| Formula | Case | Theory | Remark | Charge state stable throughout the band gap of amorphous InGaZnO4 [e] |
|---|---|---|---|---|
| Ge_Ga defect near the interface between amorphous HfO2 and the amorphous InGaZnO4 beneath it | 2.9 Å into the amorphous InGaZnO4 from interface 1 | r2SCAN | one site in one model; shallow levels aren't counted | 1 |